DFT results

- GaRa3 (space group P63/m): DFT-r2SCAN formation energy -0.14 eV per atom
- strontium boroarsenate (space group P31): DFT-HSE06 formation energy -2.29 eV per atom
- MgCuSb (space group Pnma): DFT-r2SCAN formation energy -0.25 eV per atom
- YLi5S4 (space group Immm): DFT-r2SCAN formation energy -1.71 eV per atom
- CrYB4 (space group Pbam): DFT-r2SCAN formation energy -0.70 eV per atom
- InMg3 (space group P63/mmc): DFT-r2SCAN formation energy -0.11 eV per atom
- Zr2YN3 (space group I4/mmm): DFT-r2SCAN formation energy -1.92 eV per atom
- RuTi3 (space group Immm): DFT-r2SCAN formation energy -0.43 eV per atom
- CdMgTeS (space group R3m): r2SCAN+rVV10 formation energy -0.95 eV per atom
- NdSc(PO4)2 (space group I-4m2): DFT-HSE06 formation energy -3.04 eV per atom
- MoTa12O33 (space group C2): r2SCAN+rVV10 formation energy -3.04 eV per atom
- Ag4Ba4Si2Te9 (space group Pbam): r2SCAN+rVV10 formation energy -1.00 eV per atom